| formula | space group | case | theory | result | experiment |
|---|---|---|---|---|---|
| rock-salt TiC | - | +1% [001] uniaxial strain | MACE-MPA-0 (machine-learned potential) | softest optical mode frequency at q = 0 (negative if unstable) 436.2 cm^-1 | - |
| MgCd3S4 (magnesium cadmium sulfide) | Amm2 | - | GGA-PBE | softest optical mode frequency at q = 0 (negative if unstable) 42.37 cm^-1; one-third of the trace of the high-frequency dielectric tensor 5.504; n_avg (long-wavelength limit, mean over directions) 2.346 | - |
| LuTbTe2 (lutetium terbium telluride) | R-3m | - | PET-OMat-S (machine-learned potential) | softest optical mode frequency at q = 0 (negative if unstable) 46.32 cm^-1 | - |
| CsLuSn2O6 (cesium lutetium tin oxide) | I-42m | - | SevenNet-l3i5 (machine-learned potential) | softest optical mode frequency at q = 0 (negative if unstable) -179.6 cm^-1 | - |
| CdHgSe2 (cadmium mercury selenide) | R3m | - | GGA-PBE | softest optical mode frequency at q = 0 (negative if unstable) 27.71 cm^-1 | - |
| PbMg5Se6 (lead magnesium selenide) | P3m1 | - | MACE-MPA-0 (machine-learned potential) | softest optical mode frequency at q = 0 (negative if unstable) 10.77 cm^-1 | - |
| Ir2Co3Si10 | R-3m | - | PET-OMat-S (machine-learned potential) | softest optical mode frequency at q = 0 (negative if unstable) 52.01 cm^-1 | - |
| 4H-SiC | P63mc | - | r²SCAN | softest optical mode frequency at q = 0 (negative if unstable) 200.3 cm^-1 | - |
| NbMn intermetallic | Cmmm | - | GGA-PBE | softest optical mode frequency at q = 0 (negative if unstable) 190.8 cm^-1 | - |
| HfMoSi (hafnium molybdenum silicide) | F-43m | - | GGA-PBE | softest optical mode frequency at q = 0 (negative if unstable) 123.4 cm^-1 | - |
| L12 TiPt3 | - | +2.4% biaxial strain parallel to (001), zero out-of-plane strain | GGA-PBEsol | softest optical mode frequency at q = 0 (negative if unstable) 85.26 cm^-1 | - |
| tiemannite (HgSe) | - | biaxial ε∥ = +2.4%, (111) plane | r²SCAN | softest optical mode frequency at q = 0 (negative if unstable) 105.0 cm^-1 | - |
| cubic perovskite CdZrO3 | - | constrained to the CaZrO3 lattice | r²SCAN | softest optical mode frequency at q = 0 (negative if unstable) -219.6 cm^-1 | - |
| BaSrNI | R3m | - | SevenNet-l3i5 (machine-learned potential) | softest optical mode frequency at q = 0 (negative if unstable) 48.81 cm^-1 | - |
| NiAs-type PtBi | - | - | r²SCAN | softest optical mode frequency at q = 0 (negative if unstable) 67.59 cm^-1 | - |
| RuNi2Pb intermetallic | Fm-3m | - | vdW-DF | softest optical mode frequency at q = 0 (negative if unstable) 103.9 cm^-1 | - |
| GaAlN2 | P3m1 | +2% biaxial strain in the (0001) plane | PET-OMat-S (machine-learned potential) | softest optical mode frequency at q = 0 (negative if unstable) 187.3 cm^-1 | - |
| O3-NaScO2 | - | - | MACE-MPA-0 (machine-learned potential) | softest optical mode frequency at q = 0 (negative if unstable) 154.7 cm^-1 | - |
| YAlO3 (yttrium aluminum oxide) | R-3c | biaxial ε∥ = +1.5%, (0001) plane | r²SCAN | softest optical mode frequency at q = 0 (negative if unstable) 67.35 cm^-1 | - |
| OsRuAl4 intermetallic | C2/m | - | PET-MAD-S 1.6 (machine-learned potential) | softest optical mode frequency at q = 0 (negative if unstable) 125.8 cm^-1 | - |
| Ta3Al3C5 (tantalum aluminum carbide) | P63/mmc | - | SevenNet-0 (machine-learned potential) | softest optical mode frequency at q = 0 (negative if unstable) 29.93 cm^-1 | - |
| Ge3N2 | R3m | - | PET-OMat-S (machine-learned potential) | softest optical mode frequency at q = 0 (negative if unstable) -78.23 cm^-1 | - |
| AgIn2 intermetallic | Fm-3m | - | AM05 | softest optical mode frequency at q = 0 (negative if unstable) 111.8 cm^-1 | - |
| Al2SnO5 (aluminum tin oxide) | Cmcm | - | rigid-ion Morse (force field) | softest optical mode frequency at q = 0 (negative if unstable) 92.78 cm^-1 | - |
| Li4Cd2PbSn intermetallic | R-3m | - | SevenNet-l3i5 (machine-learned potential) | softest optical mode frequency at q = 0 (negative if unstable) 15.90 cm^-1 | - |
| In7P5As2 | Imm2 | Imm2 ordered phase, 29% dissimilar pairs | GFN1-xTB (tight binding) | softest optical mode frequency at q = 0 (negative if unstable) 21.26 cm^-1 | - |
| Ba2TiSnO6 (barium titanium tin oxide) | Fm-3m | biaxial ε∥ = +1.6%, (001) plane | GGA-PBEsol | softest optical mode frequency at q = 0 (negative if unstable) 105.8 cm^-1; one-third of the trace of the high-frequency dielectric tensor 5.359; n_avg (long-wavelength limit, mean over directions) 2.315; birefringence (ne − no) 0.002 | - |
| 4H-ZnS | P63mc | biaxial ε∥ = -1.5%, (0001) plane | GGA-PBE | softest optical mode frequency at q = 0 (negative if unstable) 52.58 cm^-1; one-third of the trace of the high-frequency dielectric tensor 5.885; n_avg (long-wavelength limit, mean over directions) 2.426; birefringence (ne − no) 0.039 | unstrained ZnS (cubic, F-43m): electronic permittivity 5.1 (298 K); unstrained ZnS (phase not stated): refractive index 2.35 (at 589 nm, 293 K); unstrained ZnS (wurtzite, P63mc): size of the birefringence 0.004 (single crystal, at 1400 nm) |
| CdHgS2 (cadmium mercury sulfide) | R3m | - | PET-MAD-S 1.6 (machine-learned potential) | softest optical mode frequency at q = 0 (negative if unstable) 25.77 cm^-1 | - |
| graphite (C) | P63/mmc | +1.12% shear, axes [1-100] and [11-20] | r2SCAN+rVV10 | softest optical mode frequency at q = 0 (negative if unstable) 49.12 cm^-1 | - |
| WS2 | P63/mmc | +3.6% biaxial strain in the (0001) plane | GFN1-xTB (tight binding) | softest optical mode frequency at q = 0 (negative if unstable) 22.09 cm^-1 | - |
| CrFeNi2 intermetallic | P4mm | - | MEAM (force field) | softest optical mode frequency at q = 0 (negative if unstable) 122.1 cm^-1 | - |